When W2N (space group P63/mmc) (under biaxial strain of +0.8% in the (0001) plane) is calculated with PET-OMAD-S (machine-learned potential), the elastic strain energy is 2.670 meV per atom and the mean in-plane normal stress in the tension-positive convention is 4.551 GPa.

We ran DFT-r2SCAN on AlB4N5 (space group R3m) (+1% equibiaxial strain in (0001), other strain components zero) and found that its elastic strain energy is 3.204 meV per atom and its mean in-plane normal stress in the tension-positive convention is 8.110 GPa.

When Pd2Ta5 (space group I4/mmm) (under biaxial strain of +1.6% in the (001) plane) is calculated with MACE-MPA-0 (machine-learned potential), the elastic strain energy is 7.522 meV per atom and the mean in-plane normal stress in the tension-positive convention is 4.284 GPa.

When In3Ru (space group P42/mnm) (+2.4% equibiaxial strain in (110), other strain components zero) is calculated with DFT-r2SCAN, the elastic strain energy is 16.46 meV per atom and the mean in-plane normal stress in the tension-positive convention is 4.601 GPa.

When Mg4ZnO5 (space group Immm) (-2% biaxial strain in the (010) plane) is calculated with DFT-PBEsol, the elastic strain energy is 8.386 meV per atom and the mean in-plane normal stress in the tension-positive convention is -7.277 GPa.

When rutile GeO2 (under biaxial strain of +1% in the (110) plane) is calculated with DFT-r2SCAN, the elastic strain energy is 3.596 meV per atom and the mean in-plane normal stress in the tension-positive convention is 6.659 GPa.

When wurtzite BeO (space group P63mc) ([11-20] axis strained uniaxially by +1%) is calculated with Tersoff (force field), the elastic strain energy is 1.012 meV per atom and the axial stress under uniaxial loading (tensile positive) is 4.401 GPa.

We ran BLYP on wurtzite GaP (space group P63mc) (under biaxial strain of +1.5% in the (11-20) plane) and found that its elastic strain energy is 4.608 meV per atom and its mean in-plane normal stress in the tension-positive convention is 2.190 GPa.

When CuCo3Ti4 (space group Pmmm) (shear strain of +4.5% between the [100] and [010] directions) is calculated with PET-OMat-S (machine-learned potential), the elastic strain energy is 5.291 meV per atom and the shear component of the stress tensor is 2.799 GPa.

When W2B (space group I4/mcm) (+1.5% biaxial strain in the (110) plane) is calculated with PET-OMAD-S (machine-learned potential), the elastic strain energy is 9.363 meV per atom and the mean in-plane normal stress in the tension-positive convention is 8.136 GPa.

When orthorhombic CaGeO3 perovskite (-2.25% equibiaxial strain in (100), other strain components zero) is calculated with PET-MAD-S 1.6 (machine-learned potential), the elastic strain energy is 16.67 meV per atom and the mean in-plane normal stress in the tension-positive convention is -12.06 GPa.

When Ge5Si (space group P3m1) ([0001] axis strained uniaxially by +0.8%) is calculated with Tersoff (force field), the elastic strain energy is 0.687 meV per atom and the axial stress under uniaxial loading (tensile positive) is 1.242 GPa.

We ran r2SCAN+rVV10+SOC on ordered In0.2Ga0.8P0.4As0.6 (space group R3m) (+2.4% equibiaxial strain in (0001), other strain components zero) and found that its elastic strain energy is 14.43 meV per atom and its mean in-plane normal stress in the tension-positive convention is 4.034 GPa.

We ran r2SCAN+D3(BJ) on CsBrF2 (space group R-3m) (under biaxial strain of -1.5% in the (0001) plane) and found that its elastic strain energy is 1.775 meV per atom and its mean in-plane normal stress in the tension-positive convention is -0.587 GPa.

We ran PET-OMAD-S+D3(BJ) (machine-learned potential) on CdI2-type SiS2 ([11-20] axis strained uniaxially by +2.25%) and found that its elastic strain energy is 4.965 meV per atom and its axial stress under uniaxial loading (tensile positive) is 4.199 GPa.

We ran DFT-HSE06 on Al3GaN3As (space group Pm) (+1.6% uniaxial deformation along [100], cell otherwise fixed) and found that its elastic strain energy is 3.060 meV per atom and its axial stress under uniaxial loading (tensile positive) is 4.644 GPa.

We ran TM on antifluorite Mg2Si (under biaxial strain of +1% in the (111) plane) and found that its elastic strain energy is 1.779 meV per atom and its mean in-plane normal stress in the tension-positive convention is 1.366 GPa.

We ran r2SCAN-L on PbSn2ZnS4 (space group Cm) (+3% biaxial strain in the (100) plane) and found that its elastic strain energy is 5.951 meV per atom and its mean in-plane normal stress in the tension-positive convention is 1.340 GPa.

We ran Stillinger-Weber (force field) on wurtzite GaN ([1-100] axis strained uniaxially by +1.2%) and found that its elastic strain energy is 1.441 meV per atom and its axial stress under uniaxial loading (tensile positive) is 3.357 GPa.

We ran MACE-MPA-0 (machine-learned potential) on A15 AuV3 (+2.4% equibiaxial strain in (001), other strain components zero) and found that its elastic strain energy is 16.59 meV per atom and its mean in-plane normal stress in the tension-positive convention is 7.133 GPa.

We ran PET-OMat-S (machine-learned potential) on AlNi2Mo (space group P4/mmm) (shear strain of +1.5% between the [110] and [001] directions) and found that its elastic strain energy is 1.273 meV per atom and its shear component of the stress tensor is 2.148 GPa.

We ran SevenNet-0+D3(BJ) (machine-learned potential) on O1-NiO2 ([1-100] axis strained uniaxially by -0.8%) and found that its elastic strain energy is 0.360 meV per atom and its axial stress under uniaxial loading (tensile positive) is -1.717 GPa.

We ran DFT-HSE06 on ordered Mg0.5Zn0.5PbAs2 (space group I-4) ([100] axis strained uniaxially by -1.2%) and found that its elastic strain energy is 0.795 meV per atom and its axial stress under uniaxial loading (tensile positive) is -0.662 GPa.

When Al5C3N (space group P63mc) (under biaxial strain of -1.5% in the (10-10) plane) is calculated with DFT-PBEsol, the elastic strain energy is 5.945 meV per atom and the mean in-plane normal stress in the tension-positive convention is -5.720 GPa.

We ran DFT-PBEsol on TaGaO4 (space group Cmmm) ([100] axis strained uniaxially by +2%) and found that its elastic strain energy is 6.840 meV per atom and its axial stress under uniaxial loading (tensile positive) is 10.26 GPa.

We ran AM05 on AgCuSc2Se4 (space group I-42m) (+0.75% uniaxial strain along [001]) and found that its elastic strain energy is 0.086 meV per atom and its axial stress under uniaxial loading (tensile positive) is 0.168 GPa.

We ran DFT-PBEsol on hexagonal ZnS (shear strain of +2.25% between the [1-100] and [0001] directions) and found that its elastic strain energy is 0.857 meV per atom and its shear component of the stress tensor is 0.641 GPa.

When Sn2PtCdO6 (space group Cmmm) ([001] axis strained uniaxially by -1.5%) is calculated with MACE-MPA-0 (machine-learned potential), the elastic strain energy is 1.658 meV per atom and the axial stress under uniaxial loading (tensile positive) is -2.722 GPa.

When ordered Cd0.5Hg0.5Se0.5Te0.5 (space group Pm) (+1.6% uniaxial deformation along [001], cell otherwise fixed) is calculated with N12, the elastic strain energy is 1.295 meV per atom and the axial stress under uniaxial loading (tensile positive) is 1.015 GPa.

We ran DFT-r2SCAN on ordered Cd0.5Hg0.25Zn0.25Se (space group Cm) (under biaxial strain of -1.6% in the (001) plane) and found that its elastic strain energy is 2.805 meV per atom and its mean in-plane normal stress in the tension-positive convention is -1.032 GPa.

When Zn2CdSeTe2 (space group P2) (+2.4% uniaxial deformation along [010], cell otherwise fixed) is calculated with Stillinger-Weber (force field) (remark: doubtful: it relaxed to a cell whose proportions differ from the given one's by over 8%), the elastic strain energy is 5.516 meV per atom and the axial stress under uniaxial loading (tensile positive) is 2.717 GPa.

When ZnTeO4 (space group P2/c) (under biaxial strain of +3.6% in the (010) plane) is calculated with MACE-MPA-0 (machine-learned potential), the elastic strain energy is 20.50 meV per atom and the mean in-plane normal stress in the tension-positive convention is 7.463 GPa.